| formula | space group | system | theory | average surface energy [J m⁻²] | directionally averaged mean tensile surface stress f [N/m] |
|---|---|---|---|---|---|
| rhombohedral ZnIr₃Sc₄ | No. 166 | (101̄1) facet, Sc termination above Ir, Sc, Ir, Sc and Ir and, on the other side, Zn termination above Sc | r²SCAN | 1.75 | 1.3 |
| hexagonal Pd₂Mg₅ | No. 194 | (101̄1) facet, Mg termination above Mg and 2 Pd and, on the other side, Mg termination above 2 Pd | r²SCAN | 1.04 | 0.5 |
| tetragonal Hf₂Sc₃Si₄ | No. 92 | (001) facet, Sc termination above Sc and Si and, on the other side, Sc termination above Si | r²SCAN | 1.67 | 1.6 |
| tetragonal Ir₃HfY₂ | No. 123 | (001) facet, a half-occupied layer of Y termination above Ir | r²SCAN | 1.78 | 3.5 |